B2GP-PLYP-D3(BJ)//ωB97X-D3(BJ) run on gas-phase dissociation LaH(NEtMe)2 → La(NEtMe)2 + H (remark: not checked against measurements) finished: bond dissociation energy at 0 K = 2.83 eV
PBE0-D3(BJ)//ωB97X-D3(BJ) run on the gas-phase dissociation BMe2(Me-amd) → BMe(Me-amd) + CH3, Me-amd: N,N'-dimethylacetamidinato (remark: not checked against measurements) finished: bond dissociation energy at 0 K = 3.31 eV
ωB97M-V//ωB97X-D3(BJ) run on the gas-phase dissociation MnCp(CO)(PH3) → Mn(CO)(PH3) + Cp (remark: not checked against measurements; a ground state's spin is unsure) finished: bond dissociation energy at 0 K = 3.85 eV
PBE0-D3(BJ)//ωB97X-D3(BJ) run on gas-phase dissociation SeH(OSiMe3) → SeH + OSiMe3 (remark: not checked against measurements) finished: bond dissociation energy at 0 K = 2.59 eV
r²SCAN-D4//ωB97X-D3(BJ) run on the gas-phase dissociation La(NMe2)2(OH) → La(NMe2)2 + OH (remark: not checked against measurements) finished: bond dissociation energy at 0 K = 5.01 eV
B2GP-PLYP-D3(BJ)//ωB97X-D3(BJ) run on gas-phase dissociation Hf(NMe2)3(OAc) → Hf(NMe2)2(OAc) + NMe2 (remark: not checked against measurements) finished: bond dissociation energy at 0 K = 4.27 eV
B2GP-PLYP-D3(BJ)//ωB97X-D3(BJ) run on gas-phase dissociation Mo(CO)5(thf) → Mo(CO)4(thf) + CO, thf: tetrahydrofuran (remark: not checked against measurements) finished: bond dissociation energy at 0 K = 1.52 eV
PBE0-D3(BJ)//ωB97X-D3(BJ) run on gas-phase dissociation Co(CO)2(NO)(SMe2) → Co(CO)2(SMe2) + NO (remark: not checked against measurements) finished: bond dissociation energy at 0 K = 1.88 eV
ωB97M-V//ωB97X-D3(BJ) run on gas-phase dissociation CoCp(vtms) → CoCp + SiMe3(vinyl), vtms: vinyltrimethylsilane (remark: not checked against measurements) finished: bond dissociation energy at 0 K = 1.87 eV
B2GP-PLYP-D3(BJ)//ωB97X-D3(BJ) run on gas-phase dissociation Ti(MeCp)H3 → Ti(MeCp)H2 + H (remark: not checked against measurements) finished: bond dissociation energy at 0 K = 2.44 eV
CCSD(T)//ωB97X-D3(BJ) run on gas-phase dissociation PCl2(NEt2) → PCl2 + NEt2 (remark: not checked against measurements) finished: bond dissociation energy at 0 K = 3.16 eV
PBE0-D3(BJ)//ωB97X-D3(BJ) run on gas-phase dissociation CoCp(PMe3) → CoCp + PMe3 (remark: not checked against measurements) finished: bond dissociation energy at 0 K = 2.02 eV
r²SCAN-D4//ωB97X-D3(BJ) run on gas-phase dissociation MgCp(OSiMe3) → MgCp + OSiMe3 (remark: not checked against measurements) finished: bond dissociation energy at 0 K = 4.76 eV
PBE0-D3(BJ)//ωB97X-D3(BJ) run on gas-phase dissociation MnCp(CO)2(NCMe) → Mn(CO)2(NCMe) + Cp, NCMe: acetonitrile (remark: not checked against measurements; the double hybrid and the other functionals disagree) finished: bond dissociation energy at 0 K = 3.59 eV
PBE0-D3(BJ)//ωB97X-D3(BJ) run on the gas-phase dissociation As(SMe)3 → As(SMe)2 + SMe (remark: not checked against measurements) finished: bond dissociation energy at 0 K = 2.45 eV
r²SCAN-D4//ωB97X-D3(BJ) run on gas-phase dissociation CoF(iPr-amd) → Co(iPr-amd) + F, iPr-amd: N,N'-diisopropylacetamidinato (remark: not checked against measurements) finished: bond dissociation energy at 0 K = 5.66 eV
ωB97M-V//ωB97X-D3(BJ) run on gas-phase Pt(OH)(N,N'-dimethylacetamidinato) → Pt(OH) + N,N'-dimethylacetamidinato, Me-amd: N,N'-dimethylacetamidinato (remark: not checked against measurements) finished: bond dissociation energy at 0 K = 3.78 eV